Calculated properties

indium gallium oxide (amorphous, 1 In per 5 Ga), Ga atom (bonded to 5 O; 3.17 Å from the defect) at an O vacancy holding two H (charge 0; as two H on metals; the missing O was bonded to 1 In and 2 Ga; nearest metals Ga at 1.6 Å, Ga at 2.1 Å, In at 2.4 Å, Ga at 3.2 Å and Ga at 3.6 Å) by r2SCAN meta-GGA (remark: not checked against measurements; a learned potential made the glass; with the core hole its sign may differ) → initial-state contribution to the Ga 1s binding energy shift from the average over Ga atoms in the defect-free film 0.03 eV, initial-state contribution to the Ga 1s binding energy shift, referenced to the same atom with no defect present 0.01 eV